zinc blende GaP, H<sub>i</sub>–Mg<sub>Ga</sub> pair, charge -1, spin 1/2, about Cs symmetry, nucleus: P with 4 Ga at 2.35 to 2.37 Å, 2.37 Å from the atom with the most spin / PBEsol on HSE06 geometries (remark: this charge is never the stable one; the isotropic part lacks core polarization; in a test radical the isotropic part was over 25% off the all-electron value) / isotropic ³¹P hyperfine coupling constant: 160 MHz / ³¹P dipolar HFC A<sub>dip</sub> (A∥ = A<sub>iso</sub> + 2A_dip): 14.4 MHz
zinc blende InP (space group F-43m, #216), O<sub>P</sub>–N<sub>P</sub> pair, charge 0, spin 1/2, about Cs symmetry, nucleus: P with 4 In at 2.55 to 2.63 Å, 2.63 Å from the atom with the most spin, mean of 2 alike / hybrid DFT (HSE06) (remark: the isotropic part lacks core polarization) / isotropic ³¹P hyperfine coupling constant: 175 MHz / ³¹P dipolar HFC A<sub>dip</sub> (A∥ = A<sub>iso</sub> + 2A_dip): 21.0 MHz